Calculated properties

When a wurtzite Al0.67Sc0.33N(0001) capacitor with short-circuited Mo(110) electrodes (8 cation planes thick, ordered alloy with zigzag chains of the rarer cation, bcc Mo strained to fit the film, single domain, with 1/3 F added for each outermost cation at its top interface, polarized away from the top interface) is calculated with r2SCAN+rVV10 (remark: not checked against measurements; an interface reacted; includes any change in the interface's reconstruction), the energy change from the stoichiometric interface (relative to F2 at 0 K, uncorrected) is -3.64 eV per F added.